Simulation summary

compound; symmetry; system; functional; specific surface energy [J/m2]
BaAl2O(BO3)2; R32; (0001) surface, ending in half a plane of Ba over O3B; r²SCAN; 0.77
GdB2; P6/mmm; (0001) surface, ending in half a plane of Gd over 2 B; r²SCAN; 2.38
rhombohedral Co3NiY2; #166; (01-12) face, outermost layer half a layer of CoNi, subsurface Y; r²SCAN; 1.77
monoclinic KNiGa2(PO4)3·2H2O; #15; (001) face, outermost layer O, subsurface half a layer of H and OH; r2SCAN+U; 0.94
BaCaSiS4; P21/m; (10-1) surface, ending in Ca over 3 S; r2SCAN+rVV10; 0.41
orthorhombic RhScSi; #62; (100) face, outermost layer Sc, subsurface Rh; r²SCAN; 2.11
tetragonal Au3GeSr; #129; (201) face, outermost layer Ge, subsurface Au; r²SCAN; 0.62
monoclinic BiSbTe3; #10; (001) face, outermost layer 2 Te, subsurface BiSb; r2SCAN+rVV10; 0.16
hexagonal Ba3LaO9Ru2; #194; (10-10) face, outermost layer half a layer of Ba2La2, subsurface O; r²SCAN; 1.13
orthorhombic BeH4NO4P; #33; (100) face, outermost layer half a layer of H, subsurface half a layer of N2H4O2, half a layer of H and Be; r²SCAN; 0.50
hexagonal Na3P; -; (10-10) face, outermost layer half a layer of Na, subsurface Na2P; r²SCAN; 0.36
EuCuOSe; P4/nmm; (102) surface, ending in CuO over Se; r²SCAN; 0.56
tetragonal AsNiRh; #129; (100) face, outermost layer AsNiRh, subsurface AsNiRh; r²SCAN; 1.66
hexagonal Cl3Pu; #176; (10-10) face, outermost layer Cl, subsurface Cl and Pu; r²SCAN; 0.17
natisite-type GeNa2O5Ti; -; (100) face, outermost layer half a layer of Na, subsurface O; r²SCAN; 1.07
Ba2CaSnS4; P2/m; (001) surface, ending in half a plane of BaSn over S; r2SCAN+rVV10; 0.56